Simulation summary

Calculations on BaCu9Zn4 (I4/mcm) with r²SCAN yield an enthalpy of formation of -0.1 eV atom⁻¹.

With HSE, we obtain for ScAlCO (P-3m1) a minimum direct CB1–CB2 splitting near the CBM (HSE06, up to 5 eV) of 1.08 eV and a limited electron density-of-states effective mass (HSE06) of 1.72 m_0.

Calculations on Y2Ge3 (Fmmm) with r²SCAN yield an enthalpy of formation of -0.8 eV atom⁻¹.

With r²SCAN, we obtain for Fe5Co5Al6Si4 (I-4) (element: Fe) a span of ⁵⁷Fe chemical isomer shifts among the iron sites of 0.02 mm/s and a ΔE_Q(⁵⁷Fe) of 0.09 mm/s.

Calculations on ScWC2 (R-3m) with r²SCAN yield a crystallographic density D_x of 9.46 g/cm³, an energy above the lowest-energy combination of other phases of -18 meV/atom, a cohesive energy of 7.28 eV atom⁻¹ and a DOS at the Fermi level of 0.40 per eV per atom.

With Ziman's formula (on r2SCAN's electron-phonon coupling, with PBEsol's spin-orbit correction), we obtain for LiHf3B8 (P6/mmm) (spin-orbit: if heavy) a phonon-limited TCR at room temperature of 0.499 % per K.

Calculations on La3BiO3 (C2/c) with r²SCAN yield a V/N of 25 Å3/atom.

With r²SCAN, we obtain for V4NiB4 (Immm) a crystallographic density D_x of 6.13 g/cm³, an energy above the lowest-energy combination of other phases of 61 meV/atom, a cohesive energy of 6.10 eV atom⁻¹ and a DOS at the Fermi level of 0.51 per eV per atom.

With Boltzmann equation in PET-MAD, on a structure that the potential relaxed and DFT didn't, we obtain for BeAl2GeN4 (I-42m) (temperature: 300) a coherence (tunnelling) conductivity normalised to total κ_L at room temperature (BTE, MLIP force constants) of 0.18 %, a 4ph share of the total scattering rate of heat-carrying phonons at room temperature (phonon BTE with an ML potential) of 1.6 %, a Λ_50 at room temperature (phonon BTE, MLIP) of 208.4 nm, a κ_L along a at room temperature (MLIP, BTE) of 91.84 W/mK, a κ_lat along the b axis at room temperature from the phonon Boltzmann equation with a machine-learned potential of 91.84 W/mK and a phonon thermal conductivity along the c axis at room temperature from the BTE with an ML potential of 84.59 W/mK.

With r²SCAN, we obtain for CuHg2AlTe4 (I-42m) an enthalpy of formation of -0.3 eV atom⁻¹.

With r2SCAN+U, we obtain for Nb6V3O11 (C2) a net magnetic moment μ of 0.0 Bohr magnetons per atom.

With r²SCAN, we obtain for Ba3ReN3 (P6_3/m) a V/N of 24 Å3/atom.

Calculations on CdGa2SnSb4 (I-4) with r2SCAN+rVV10 (remark: without spin-orbit coupling) yield a computed E_g of 0.0 eV.

Calculations on Sr3LaAgMn2O9 (I4mm) with r2SCAN+U yield a V/N of 13 Å3/atom.

With HSE, we obtain for BeAl2Ta2O9 (R-3c) a V/N of 10 Å3/atom.

Calculations on La2O2(O2) (Immm) with r2SCAN+rVV10 yield an enthalpy of formation of -3.1 eV atom⁻¹.